Simulation summary

bond scission of adsorbed CH2CH(CH2)O that gives CH2CHCH2* and O* on molybdenum (110) by optB88-vdW//rev-vdW-DF2 (remark: not checked against measurements) -> ΔE of reaction with adsorbates at infinite separation -1.90 eV
GaAs (space group F-43m), in tension along [210], other stresses relaxed by r²SCAN -> true axial stress σt under 15% tensile strain 12.4 GPa, true axial stress σt under 17.5% tensile strain 13.4 GPa, true axial stress σt under 20% tensile strain 14.1 GPa, true axial stress σt under 22.5% tensile strain 14.5 GPa, true axial stress σt under 25% tensile strain 14.6 GPa, true axial stress σt under 27.5% tensile strain 14.6 GPa